compound  symmetry  method  minimum optical phonon frequency ω_min at the Γ point (imaginary modes negative) [cm^-1]
Mg2Zn2STe3  Pmm2  GGA-PBEsol  43.84